DFT results

Compound & System & Functional & Remark & Mo-C distance in the transition state (breaking bond) [Å] & Magnitude of the transition state's imaginary frequency (rigid slab) [cm-1] & Net Bader charge on the adsorbate in the transition state [e] & Zero-point correction to the forward barrier [eV] \\
\hline
breakdown of Mo(CO)₆* into Mo(CO)₅* and CO* on an Mo(110) surface carrying a preadsorbed O layer of 11.4 atoms per nm² & 1.75 nm² cell & rev-vdW-DF2 & the layer has a lower arrangement that the search missed; the layer rearranges into a higher form than its reference, and a lower one may exist & 3.00 & 52 & -1.43 & 0.00 \\